First-principles data

* monoclinic NbS4Se2W2 (Cm, monoclinic): r2SCAN+rVV10 density of states N(E) averaged over approximately EF ± 0.2 eV 0.323 states/eV per atom
* rhombohedral C2MoSi (R3m, rhombohedral), (11-20) slab, 9.3 Å thick: GGA-PBE specific surface energy 1.81 J/m^2